| formula | symmetry | system | method | remark | result |
|---|---|---|---|---|---|
| HfN₃TiV | P3m1 | +0.8% (11-20) biaxial strain | PBE | doubtful | volume per atom 10.2 Å³ per atom |
| LiNbP₂ | R-3m | - | PET-MAD-S 1.6 (machine-learned potential) | - | G_Hill 33.12 GPa; aggregate Young's modulus Y (VRH) 85.20 GPa; second-order elastic constant C11 127.1 GPa; second-order elastic constant C12 19.66 GPa; second-order elastic constant C13 54.78 GPa; second-order elastic constant C33 85.95 GPa |
| SrCaO2 | P-6m2 | - | MACE-MPA-0 (machine-learned potential) | - | lowest optical phonon frequency at Γ (imaginary shown as negative) 133.7 cm⁻¹ |
| Ag₂NbO₆Ta | R3 | - | PBEsol | - | calculated density 8.123 g cm⁻³; mean distance to the closest neighbouring atom 2.023 Å; length of lattice vector a 5.475 Å; c 13.83 Å; Ag-site bond length averaged over the 6 nearest neighbours 2.563 Å |